Simulation summary

When a neutral carbon-site vacancy in trigonal CHf6 in No. 162 (supercell size: 28 atoms) is calculated with OFR2 (remark: doubtful: the average over energy may be far from the value at the Fermi level itself, and can even change the other way), the electronic DOS in a window of about ±0.4 eV centered on the Fermi energy is 0.762 states/eV per atom.
When a neutral vanadium-site vacancy (site 5 of 9) in triclinic S8V9 in No. 1 (supercell size: 34 atoms) is calculated with r2SCAN (remark: doubtful: the average over energy may be far from the value at the Fermi level itself, and can even change the other way), the electronic DOS in a window of about ±0.4 eV centered on the Fermi energy is 0.627 states/eV per atom.
When a neutral nickel-site vacancy (site 2 of 5) in orthorhombic LaNi10Sc in No. 47 (supercell size: 24 atoms) is calculated with PBEsol, the electronic DOS in a window of about ±0.4 eV centered on the Fermi energy is 1.209 states/eV per atom, the spin polarisation near the Fermi level is -24.04 %, the cell spin magnetic moment is 4.893 Bohr magnetons and the largest on-site spin moment is 0.421 Bohr magnetons.
When Ga substituting for Si in β-ZrSi in Cmcm (1 in 12) is calculated with vdW-DF2, the electronic DOS in a window of about ±0.4 eV centered on the Fermi energy is 0.337 states/eV per atom.
We ran HSEsol on tetragonal AlCuGa2Sr in No. 119 and found that its electronic DOS in a window of about ±0.4 eV centered on the Fermi energy is 0.301 states/eV per atom.
When trigonal Al6CoCu2Ir in No. 156 is calculated with LDA, the electronic DOS in a window of about ±0.4 eV centered on the Fermi energy is 0.291 states/eV per atom.
When a neutral carbon-site vacancy (next to 6 Zr) in trigonal C2HfZr in No. 164 (supercell size: 36 atoms) is calculated with r²SCAN+SOC, the electronic DOS in a window of about ±0.4 eV centered on the Fermi energy is 0.141 states/eV per atom.
When Cd substituting for Al in CaMgAl4 in F-43m (25% Cd) is calculated with LDA, the electronic DOS in a window of about ±0.4 eV centered on the Fermi energy is 0.515 states/eV per atom.
We ran TM on substitutional tungsten on the titanium site in tetragonal CrGe2Ti2 in No. 127 (on 1 of 12 sublattice sites) and found that its electronic DOS in a window of about ±0.4 eV centered on the Fermi energy is 0.612 states/eV per atom.
We ran PBEsol on tetragonal Pd8Pt4Ti3Zr in No. 139 (remark: doubtful: the average over energy may be far from the value at the Fermi level itself, and can even change the other way) and found that its electronic DOS in a window of about ±0.4 eV centered on the Fermi energy is 0.615 states/eV per atom.
When substitutional cobalt on the iron site in tetragonal FeGeSc in No. 129 (on 1 of 8 sublattice sites) is calculated with r2SCAN, the electronic DOS in a window of about ±0.4 eV centered on the Fermi energy is 0.576 states/eV per atom, the spin polarisation near the Fermi level is -43.64 %, the cell spin magnetic moment is 20.95 Bohr magnetons and the largest on-site spin moment is 2.944 Bohr magnetons.
When MnCu4ZnAl2 in P4/mmm is calculated with r2SCAN, the electronic DOS in a window of about ±0.4 eV centered on the Fermi energy is 0.319 states/eV per atom, the spin polarisation near the Fermi level is -20.55 % and the largest on-site spin moment is 3.672 Bohr magnetons.
We ran optB88-vdW on substitutional magnesium on the manganese site in tetragonal AlMn2 in No. 139 (on 1 of 18 sublattice sites) (remark: doubtful: the average over energy may be far from the value at the Fermi level itself, and can even change the other way) and found that its electronic DOS in a window of about ±0.4 eV centered on the Fermi energy is 0.884 states/eV per atom.
When a neutral carbon-site vacancy (site 2 of 6) in trigonal C6MoSi4W in No. 156 (supercell size: 48 atoms) is calculated with HSE06, the electronic DOS in a window of about ±0.4 eV centered on the Fermi energy is 0.242 states/eV per atom.
We ran HSE06 on triclinic PSc3Te in No. 2 and found that its electronic DOS in a window of about ±0.4 eV centered on the Fermi energy is 0.570 states/eV per atom.
We ran TM on hexagonal AuCuZr in No. 187 and found that its electronic DOS in a window of about ±0.4 eV centered on the Fermi energy is 0.623 states/eV per atom.
When a neutral magnesium-site vacancy in tetragonal MgPtRh2 in No. 123 (supercell size: 32 atoms) is calculated with PBEsol, the electronic DOS in a window of about ±0.4 eV centered on the Fermi energy is 0.977 states/eV per atom.
We ran r2SCAN on substitutional antimony on the niobium site in δ′-NNb (on 1 of 18 sublattice sites) and found that its electronic DOS in a window of about ±0.4 eV centered on the Fermi energy is 0.222 states/eV per atom.
When Ga substituting for Al in Ru3Al2B2 in Cmmm (1 in 10) is calculated with r2SCAN, the electronic DOS in a window of about ±0.4 eV centered on the Fermi energy is 0.390 states/eV per atom.
When Mn substituting for Zr in ZrTe in P-6m2 (1 in 18) is calculated with PBEsol, the electronic DOS in a window of about ±0.4 eV centered on the Fermi energy is 0.356 states/eV per atom, the spin polarisation near the Fermi level is 15.64 %, the cell spin magnetic moment is 3.679 Bohr magnetons and the largest on-site spin moment is 3.839 Bohr magnetons.
We ran PBEsol on substitutional zinc on the palladium site (site 3 of 4) in tetragonal AgPd9Zr2 in No. 123 (on 1 of 18 sublattice sites) and found that its electronic DOS in a window of about ±0.4 eV centered on the Fermi energy is 0.417 states/eV per atom.
We ran LDA on substitutional ruthenium on the tantalum site in 1T-S2Ta (25% Ru substitution) and found that its electronic DOS in a window of about ±0.4 eV centered on the Fermi energy is 0.287 states/eV per atom.
We ran r2SCAN on Al substituting for Co in HfFeCo4 in F-43m (1 in 16) and found that its electronic DOS in a window of about ±0.4 eV centered on the Fermi energy is 0.896 states/eV per atom, its spin polarisation near the Fermi level is -54.09 %, its cell spin magnetic moment is 33.1 Bohr magnetons and its largest on-site spin moment is 3.094 Bohr magnetons.
We ran HISS on neutral hydrogen at an interstitial site in tetragonal Ni3Pt4V in No. 139 (supercell size: 32 atoms) and found that its electronic DOS in a window of about ±0.4 eV centered on the Fermi energy is 0.288 states/eV per atom, its spin polarisation near the Fermi level is -12.22 % and its largest on-site spin moment is 1.559 Bohr magnetons.
We ran BLYP on neutral calcium on the palladium site in monoclinic Au8CaPd4 in No. 12 (supercell size: 26 atoms) and found that its electronic DOS in a window of about ±0.4 eV centered on the Fermi energy is 0.354 states/eV per atom.
We ran r2SCAN on a neutral zinc-site vacancy (site 2 of 3) in tetragonal Cu4MgZn3 in No. 123 (supercell size: 32 atoms) and found that its electronic DOS in a window of about ±0.4 eV centered on the Fermi energy is 0.258 states/eV per atom.
We ran PBEsol on Cu substituting for Ni in ScMnNi4 in F-43m (1 in 16) and found that its electronic DOS in a window of about ±0.4 eV centered on the Fermi energy is 0.840 states/eV per atom, its spin polarisation near the Fermi level is -31.29 %, its cell spin magnetic moment is 20.39 Bohr magnetons and its largest on-site spin moment is 3.791 Bohr magnetons.
We ran LDA on monoclinic O6RuSr2Zn in No. 12 and found that its electronic DOS in a window of about ±0.4 eV centered on the Fermi energy is 0.459 states/eV per atom, its spin polarisation near the Fermi level is 37.28 % and its largest on-site spin moment is 1.062 Bohr magnetons.
We ran r²SCAN+SOC on substitutional chlorine on the phosphorus site in cubic P4Pa3 in No. 220 (on 1 of 16 sublattice sites) and found that its electronic DOS in a window of about ±0.4 eV centered on the Fermi energy is 1.475 states/eV per atom.
We ran r²SCAN+SOC on Sn substituting for Al in ScAl2Si in P4/mmm (1 in 16) and found that its electronic DOS in a window of about ±0.4 eV centered on the Fermi energy is 0.370 states/eV per atom.
When substitutional calcium on the strontium site (site 2 of 2) in monoclinic Al3Sr2Zn in No. 8 (on 1 of 8 sublattice sites) is calculated with HSE06, the electronic DOS in a window of about ±0.4 eV centered on the Fermi energy is 0.357 states/eV per atom.
We ran r2SCAN on substitutional calcium on the hafnium site in tetragonal GeHf2 in No. 140 (on 1 of 16 sublattice sites) and found that its electronic DOS in a window of about ±0.4 eV centered on the Fermi energy is 0.529 states/eV per atom.